compound & symmetry & case & functional & remark & (+3/+1) transition level above the bulk valence band maximum for the defect at the dislocation core [eV] & (+1/0) transition level above the bulk valence band maximum for the defect at the dislocation core [eV] & (0/-1) transition level above the bulk valence band maximum for the defect at the dislocation core [eV] & +3/+1 charge-state transition energy in the bulk crystal, away from the dislocation, referenced to the bulk valence band edge [eV] \\
\hline
SiC & P63mc & interstitial Al at the Si core of the basal 30° Shockley partial, 4H polytype, Burgers vector 1/3⟨1-100⟩, line along ⟨11-20⟩, glide plane (0001), core structure: glide set, with its core atoms paired along the line, one defect per 12.3 Å of line & r2SCAN & not checked against measurements & 1.40 & 1.65 & 2.22 & 1.76 \\